Calculated properties

formula & symmetry & case & functional & remark & result \\
\hline
α-quartz SiO₂(0001) with a geminal silanol density of 9.7 nm⁻² & - & band of the Si-O stretch of O bonded to Hf and Si (mixed with the Hf-O stretch of O bonded to Hf and Si; one mode per cell) at the reacting site after the step O-H* + HfCl4 → O-HfCl3* + HCl, cell area 1.4 nm² & rev-vdW-DF2 & such values missed their lab check in r2SCAN+rVV10; the product may have lower forms & harmonic frequency 1003 cm-1 \\
Ta-O bond breaking by HF₂⁻(aq) in Ta₂O₅ modeled as a TaO(OH)₂-OTaO(OH)₂ cluster & - & 3 extra explicit H2O, [etchant] = 1 M, incoming ligand coordinates to the metal first & PBE0-D3(BJ)/SMD//B3LYP-D4 & this method missed its lab check; includes the metal's uptake of water; the metal may hold too few waters; forms with a further bridge, which can be much lower, were left out & G(INT3) − G(separated reactants) at 25 °C with the bond intact and a new non-water group bound to the metal -127.2 kJ/mol; ΔG(TS4) vs. separated reactants (2 H transfers, 25 °C) -74.2 kJ/mol; Gibbs energy of the fourth intermediate relative to the separated reactants, with the bond whole and a new group other than water on the metal, 25 °C -100.6 kJ/mol; free energy of TS5 (Ta-O bond breaking) at 25 °C with respect to the separated reactants -67.1 kJ/mol; Gibbs energy ΔG of the post-reactive complex relative to the reactants at infinite separation (25 °C) -98.5 kJ/mol \\
ZnF₂(110) & - & ligand transfer F* + SOCl2 → Cl* + SOFCl, which hands Cl to a top Zn atom (originally bonded to 5 F), 1.65 nm² surface cell & HSE06-D3(BJ)//r2SCAN+rVV10 & r2SCAN+rVV10 missed its lab check on barriers; a lower path may exist & ΔE‡ relative to the adsorbed state 0.84 eV; transition-state energy relative to the separated reactants -0.06 eV; reverse activation energy from the adsorbed products 0.32 eV \\
MgO(100) (bare) & - & band of the rock of CH3 bonded to Si (mixed with the antisymmetric Si-C stretch of CH3 bonded to Si; the 3rd highest in wavenumber of 3 such; one mode per cell) at the reacting site after the step SiMe3(NMe2) → SiMe3* + NMe2*, cell area 1.4 nm² & rev-vdW-DF2 & not checked against measurements; the product may have lower forms & per-cell infrared absorption intensity for light polarized normal to the surface 0.0 km/mol \\
monoclinic hafnium oxide & P2₁/c, #14 & In-F pair (InHf–FO), charge +1, spin 1/2, on the O site with 3 Hf at a mean 2.08 Å, about C1 symmetry, nucleus: O with 3 Hf at 2.04 to 2.16 Å, 2.69 Å from the atom with the most spin & HSE06 hybrid DFT & - & ¹⁷O Fermi contact term -12.6 MHz; axial component of the ¹⁷O hyperfine tensor, (A∥ − A_iso)/2 -13.4 MHz; ¹⁷O quadrupolar coupling constant CQ -1.55 MHz; quadrupole asymmetry parameter 0.55; N↑ − N↓ in the atom's Voronoi cell 0.077 electrons; atomic s spin population ρs (PAW sphere) 0.002 electrons \\
silicon-rich hydrogenated amorphous silicon nitride (SiN:H) with 13% H (modelled as Si52N56H16) & - & reaction Si-Si + H2 → Si-H + H-Si of one molecule with one Si-Si bond, at one 2.37 Å bond picked for a low product, with the attacked Si bonded to 3 N and 1 Si, and the leaving Si to 3 N and 1 Si at angles of 98°, 98° and 117° to the bond & PBE0-D3(BJ) on r2SCAN+rVV10 geometries & barely checked against measurements; the glass is a bond-switching model; probably about 0.2 eV too low, to judge by coupled cluster on molecules; the highest of 2 saddles & transition state energy ETS (referenced to the free gas and pristine glass) 2.89 eV; reaction barrier measured from the molecule's most stable state beside the bond 3.01 eV \\
IGZO & P2/m, #10 & W-Sn pair (WIn–SnGa), ordered-cation cell, In site, coordination number 6 (O), d_avg = 2.19 Å, M = 1 μB (q = +3), M = 2 μB (q = +2) & HISS & the same atoms are lower as another defect; the pair isn't bound at some charges; from an extrapolated curve; such barriers missed their lab check, and real ones can be far lower & Eb,n (classical, CC diagram, q = +3 before capture) 0.01 eV; classical barrier for hole capture at charge state +2 (configuration-coordinate diagram) 0.85 eV \\
gallium arsenide & - & H-B pair (Hᵢ–B_Ga), 0 charge state, S = 1/2, near-C3v symmetry & HSE06 hybrid DFT & - & total spin population on the As atoms 0.68 electrons; total spin population on the B atoms 0.11 electrons; total spin population on the Ga atoms 0.09 electrons; total spin population on the H atoms 0.12 electrons \\
breakdown of CC(O)CHCO already adsorbed on rhodium (100) into OCCHCO* and adsorbed C & - & - & harmonic transition-state theory on r2SCAN+rVV10//rev-vdW-DF2 & the same calculation in rev-vdW-DF2 missed its lab check on barriers & log10 kf(200 °C) in s⁻¹ 5.3; log10 kf(300 °C) in s⁻¹ 6.8; log10 kf(400 °C) in s⁻¹ 7.9; log10 of the reverse reaction rate per site in s⁻¹ at unit coverages and 300 °C 0.1 \\
O vacancy near the interface of SiO₂ deposited on the polar faces of GaN & - & 3.0 Å into the amorphous SiO2 from interface 1, the Ga face, (0001), of GaN against SiO2, total charge 0, reaction: among the atoms of Si-Si + HF, a step that breaks Ga-F, Si-Si and O-H and forms Ga-H, Si-F and Si-F & r2SCAN meta-GGA & one path at one site in one model; not checked against measurements & reaction energy, ΔE -1.20 eV \\
elementary step MoOCl₄* → MoOCl₃* + Cl* on CH₃-covered Mo(321) with 7.2 preadsorbed CH₃ per nm² & - & surface cell area 1.11 nm² & r2SCAN+rVV10//rev-vdW-DF2 & the same calculation in rev-vdW-DF2 missed its lab check on clean surfaces' barriers; the saddle has no imaginary mode on a rigid slab; the layer rearranges into a higher form than its reference, and a lower one may exist; the search may have missed a lower arrangement of the layer; any barrier to entering the layer is left out & transition-state energy relative to the gas-phase reactant -3.50 eV \\
amorphous Ga-Zn oxide (Ga:Zn = 1:2) & - & Ga atom (bonded to 4 O; 3.19 Å from the defect) at an O vacancy (charge +2; the missing O was bonded to 3 Zn; nearest metals Zn at 1.8 Å, Zn at 1.9 Å, Ga at 3.0 Å, Ga at 3.1 Å and Ga at 3.2 Å) & HSE06 on r2SCAN geometries & such values missed their lab check; a learned potential made the glass; includes a lasting rearrangement of the glass; the sign means little, as η is near 1 & ⁷¹Ga quadrupole coupling constant (C_Q) -17.3 MHz \\
cubic boron arsenide & - & Ni atom occupying a B lattice site (NiB), q = +1, defect density 1×10²⁰ cm⁻³, RTA at 300 K, without phonon-carrier scattering & PBEsol (partly with r2SCAN force constants) + T-matrix and Boltzmann transport & the same calculation in r2SCAN missed its lab check on dopants that give free carriers; rough, as its electronic state depends on the k-points; the force constants are rough; sensitive to a small gap between the defect's levels & phonon frequency at 50% cumulative lattice thermal conductivity 4.1 THz; phonon mean free path at 50% cumulative thermal conductivity 110 nm \\
orthorhombic (Pca2_1) Hf₀.₅Zr₀.₅O₂(001) ferroelectric capacitor with Ti-terminated TiN(111) electrodes at zero bias & - & 8 cation planes thick, ordered alloy, rock-salt TiN strained to fit the film, abrupt single-domain model, polarization counted from cubic fluorite, with Mo in place of the metal of the electrode's first plane at its top interface, at the bottom electrode & r2SCAN+rVV10 & this method missed its lab check; includes any change in the interface's bonding & electron barrier change ΔΦn upon polarization switching (away from the electrode minus toward it) 0.59 eV; effective interfacial screening length 0.049 Å \\
thermal ALD of NiSi on Ni/Si-terminated NiSi(010) (axes b < a < c) from Ni(dmap)2, then SiCl4, then H2 & - & doses: 10 Pa for 2 s then 100 Pa for 10 s then 100 Pa for 10 s, with 5 s purges, dmap: 1-dimethylamino-2-propoxide & a mean-field microkinetic model on rev-vdW-DF2 (worse than guessing on published processes) & this model missed its lab check; growth from the precursor alone may be false; the precursor already loosens a ligand as it lands; the model has no sink for the precursor's carbon, so any that stays limits growth; saturation is unsure, as dense layers rebuild the surface; no growth of NiSi; that may be false, as this functional puts deposition too far uphill; not yet steady & net Ni loading per cycle at T = 100 °C 0.0068 atoms/nm²; net Si loading per cycle at T = 100 °C 0.00 atoms/nm² \\
4H-silicon carbide & - & Sc-F pair (ScSi–FC), 4H polytype, charge state +1, point group Cs & PBEsol at r2SCAN's lattice & - & average distance between the defect F atom and 2 neighboring Si atoms 1.898 Å \\
the gas-phase protolysis Mo((CH3)3CN)2(N(CH3)2)2 + CH3CH(CH3)OH → Mo(CH3CH(CH3)O)((CH3)3CN)2(N(CH3)2) + HN(CH3)2 & - & - & ωB97M-V//ωB97X-D3(BJ) & this method missed its lab check on activation energies & activation enthalpy ΔH‡ at 298 K for the singlet pathway from isolated reactants -1.1 kJ/mol \\
surface reaction Al(C₂H₅)₃I* → Al(C₂H₅)₃* + I* over η2-CuAl(001) (Al/Cu termination, b < c < a setting) & - & - & harmonic transition-state theory on rev-vdW-DF2 & this method missed its lab check on barriers; only an estimate, as no saddle converged & log10 kf(200 °C) in s⁻¹ 7.9; log10 kf(300 °C) in s⁻¹ 8.9; log10 kf(400 °C) in s⁻¹ 9.5; log10 of the reverse reaction rate per site in s⁻¹ at unit coverages and 300 °C 5.7 \\
amorphous 1:3:6 indium-gallium-zinc oxide & - & Zn atom (neighbours O at 1.90, 1.92, 2.00 and 2.13 Å; nearest metal Zn at 2.78 Å; 2.34 Å from the defect) at an O vacancy (charge +2; the missing O was bonded to 1 Ga and 2 Zn; nearest metals Zn at 2.3 Å, Zn at 2.4 Å, Ga at 2.5 Å, Zn at 2.9 Å and Ga at 3.0 Å) & LAK ΔSCF on r2SCAN geometries & not checked against measurements; a learned potential made the glass; without the cell's charged background, about 0.2 eV higher per unit of positive charge & Zn 2p core-level binding energy shift relative to the Zn average in the defect-free film 0.71 eV \\
amorphous ZrF₄ model & - & reaction ZrBr2* + F* + SiBr4(g) → ZrBr3* + SiFBr3(g) at a top Zr atom (originally bonded to 6 F), 1.39 nm² surface cell & RPBE//r2SCAN+rVV10 & not checked against measurements; a state may be metastable; one site of one small amorphous model & energy change on ligand uptake 0.49 eV \\
boron nitride & F-43m, #216 & Si-C pair (SiB–CN), charge 0, atom: B with 1 C at 1.55 Å and 3 N at 1.56 to 1.59 Å, 1.5 Å from the defect & HSE06 ΔSCF on r2SCAN geometries & such values missed their lab check, which had only other elements & B 1s core-level binding energy shift from the defect-free crystal -1.09 eV \\
SiH₂I adsorbed at 4.8 CH₃ nm⁻² precoverage on the Si-terminated tetragonal WSi₂(112) surface & - & surface cell area 1.24 nm² & optB88-vdW//rev-vdW-DF2 & the same calculation in rev-vdW-DF2 missed its lab check on clean surfaces; the surface itself rearranges; an adsorbed state may be short-lived & change in adsorption energy relative to the clean surface (positive = weaker binding) 0.60 eV \\
reaction Ir(EtCp)(CO)2* → Ir(EtCp)(CO)* + CO* on Ir(111) precovered with 5.6 CO per nm² & - & surface cell area 1.61 nm² & r2SCAN+rVV10//rev-vdW-DF2 & the same calculation in rev-vdW-DF2 missed its lab check on clean surfaces' barriers; any barrier to entering the layer is left out; the top lies below the separated reactants or products & transition-state energy relative to the gas-phase reactant -3.25 eV \\
ordered Hf₀.₅Zr₀.₅O₂ & Pc, #7 & W-C pair (WHf–CO), polar orthorhombic phase, Hf and Zr in alternate (001) planes, charge -1, spin 1/2, on the O site with 1 Hf and 2 Zr at a mean 2.11 Å, about C1 symmetry, nucleus: W with 1 C at 1.79 Å and 5 O at 2.02 to 2.35 Å, part of the defect and with the most spin & HSE06 hybrid DFT & - & N↑ − N↓ in the atom's Voronoi cell 0.829 electrons; atomic s spin population ρs (PAW sphere) 0.051 electrons; Np↑ − Np↓ in the atom's PAW sphere 0.002 electrons; d-orbital spin population in the atom's PAW sphere 0.782 electrons; f-projected spin magnetization within the atom's PAW sphere -0.001 electrons \\